A15 AuV3 by r2SCAN+SOC -> electronic DOS in a window of about ±0.2 eV centered on the Fermi energy 1.610 states/eV per atom
La2Si (space group Cmcm) by r2SCAN+SOC -> formation energy -0.56 eV/atom
MoTaSi3C5 (space group R3m) by LAK -> electronic DOS in a window of about ±0.2 eV centered on the Fermi energy 0.329 states/eV per atom
Pd3Mg2Sb (space group P-3m1) by r2SCAN+SOC -> formation energy -0.65 eV/atom
MgCa5 (space group P-6m2) by MS1 -> volume 41.2 A^3/atom
Zn4CdSeTe4 (space group R3m) by PET-OMat-S (machine-learned potential) -> lowest zone-center optical phonon frequency (negative if imaginary) 24.93 1/cm
PbK2SeSO8 (space group R3m) by MACE-MPA-0 (machine-learned potential) (remark: doubtful: the cell and its end members may not have kept one structure) -> energy of mixing ΔE_mix (reference states: K2PbS2O8 and K2PbSe2O8, both in space group R-3m) 6.163 meV/atom
Ti3Ta2Ge (space group R-3m) by DFT-r2SCAN -> ρ 9.614 g/cc, average nearest-neighbor distance ⟨dNN⟩ 2.731 angstrom, unit-cell edge length a 5.154 angstrom, cell length c 13.03 angstrom, mean Ti-site bond distance (CN = 6) 2.595 angstrom
VTaZnO6 (space group P1) by DFT-PBEsol -> static dielectric constant κ 11.5
TaScN2O (space group Pmc21) by r2SCAN+D3(BJ)-ATM -> harmonic mean of the directional hole effective masses 0.690 mₑ
InAuPd4 (space group P-1) by DFT-HSE06 -> electronic DOS in a window of about ±0.4 eV centered on the Fermi energy 0.323 states/eV per atom
PdAg (space group P4/nmm), 4 + 4 superlattice by SG4 -> volume 15.5 A^3/atom